First-principles data

- ZrTi2N3 (P-3m1), Pb substituting for Zr, 1 in 8: HSE06 hybrid DFT ΔE_sub 8.11 eV
- CsGaSe2 (C2/c), Bi substituting for Se, 1 in 16: HSE06 hybrid DFT ΔE_sub 2.55 eV
- WC-type NbN, Sc on the Nb site (Sc_Nb), 1 out of 18: DFT (PBEsol) ΔE_sub -0.13 eV
- Ir3Y5 (P63/mcm, #193), Au on the Ir site (Au_Ir), 1 out of 12: MACE-MPA-0 (machine-learned potential) ΔE_sub 0.16 eV
- rock-salt HfC (Fm-3m), Ru substituting for Hf, 1 in 16: MACE-MPA-0 (machine-learned potential) ΔE_sub 4.12 eV
- PtLa2Ge3 (Pmm2, #25), Ba on the La site (Ba_La) (next to 10 Ge and 2 Pt), 1 out of 8: r2SCAN meta-GGA ΔE_sub 1.01 eV
- Mg2IrAl3 (R-3m), Au substituting for Ir, 1 in 8: MACE-MPA-0 (machine-learned potential) ΔE_sub 1.32 eV
- AgMgCl3 (P-31m, #162), Cu on the Mg site (Cu_Mg), 1 out of 6: DFT (PBEsol) ΔE_sub 4.38 eV
- AgPd4Sr (F-43m, #216), Ca on the Sr site (Ca_Sr), 1 out of 4: MS1 (remark: doubtful: it includes the strain energy of another functional's geometry) ΔE_sub -0.42 eV
- Al4Cu4La3 (I-42m, #121), Co on the Cu site (Co_Cu), 1 out of 12: r2SCAN meta-GGA ΔE_sub 0.59 eV
- BN (F-43m), Ga substituting for B, 1 in 27: PBEsol+D3 (remark: doubtful: it includes the strain energy of another functional's geometry) ΔE_sub 5.16 eV
- SnNi3 (P63/mmc, #194), Sb on the Sn site (Sb_Sn), 1 out of 6: DFT (PBEsol) ΔE_sub 0.15 eV
- Bi2Mg2NaRb (P4mm, #99), Be on the Mg site (Be_Mg), 1 out of 8: DFT-LDA (remark: doubtful: it includes the strain energy of another functional's geometry) ΔE_sub 1.63 eV
- GaInP2 (P1, #1), Zn on the Ga site (Zn_Ga) (site 2 of 2), 1 out of 8: r2SCAN+D3(BJ)-ATM ΔE_sub 1.03 eV
- Sc2BaO4 (I41/amd, #141), Pb on the Sc site (Pb_Sc), 1 out of 8: r2SCAN+rVV10 ΔE_sub 7.21 eV
- Cu2GeS3 (Cmc21, #36), Si on the Ge site (Si_Ge), 1 out of 6: r2SCAN+D3(BJ) (remark: doubtful: it includes the strain energy of another functional's geometry) ΔE_sub -0.88 eV
- Bi2Sn2KRb (P3m1, #156), Te on the Bi site (Te_Bi) (site 2 of 2), 1 out of 8: PET-OMat-S+D3(BJ) (machine-learned potential) ΔE_sub -0.45 eV
- Sn4NbTa (I4/mcm, #140), As on the Sn site (As_Sn), 1 out of 16: r2SCAN+SOC ΔE_sub -0.37 eV
- ScPt6In (P4/mmm), Cd substituting for In, 1 in 4: DFT (PBEsol) ΔE_sub 0.79 eV
- Zr4C3O (Cmmm), F substituting for O, 1 in 4: r2SCAN meta-GGA ΔE_sub 1.25 eV
- Ga2In5AsSb6 (Cm, #8), Al on the Ga site (Al_Ga) (next to 1 As and 3 Sb), 1 out of 6: HSE06 hybrid DFT (remark: doubtful: it includes the strain energy of another functional's geometry) ΔE_sub -0.14 eV
- Ga2In5As7 (Cm, #8), Ge on the Ga site (Ge_Ga) (site 1 of 2), 1 out of 6: DFT-LDA (remark: doubtful: it includes the strain energy of another functional's geometry) ΔE_sub 0.94 eV
- Hf3RhCu2Al3 (P31m), Ag substituting for Rh, 1 in 6: PET-OMat-S (machine-learned potential) ΔE_sub 2.17 eV
- mitrofanovite Pt3Te4 (R-3m), Al substituting for Pt (next to 3 Pt and 3 Te), 1 in 12: PET-OMAD-S (machine-learned potential) ΔE_sub -0.05 eV